According to r²SCAN with a full core hole, an O atom (neighbours Zn at 1.90 Å (which has 5 O), In at 2.04 Å (5 O), In at 2.19 Å (6 O)) in InGaZnO4 in the amorphous phase (defect-free, melt-quenched sample 2, broadened by 1 eV, energy scale aligned to the experimental peak of ZnO) (remark: not checked against measurements; a learned potential made the glass) has a peak cross-section of the O K-edge absorption (1st of 3 peaks) of 0.97 Mb, a peak cross-section of the O K-edge absorption (2nd of 3 peaks) of 0.61 Mb and a peak cross-section of the O K-edge absorption (3rd of 3 peaks) of 0.71 Mb.